Computed values

cesium gold fluoride CsAuF5 (C2/m); DFT (r2SCAN); formation energy: -1.8 eV per atom
K2GeAs2 (Ibam); hybrid DFT (HSE06); formation energy: -0.5 eV per atom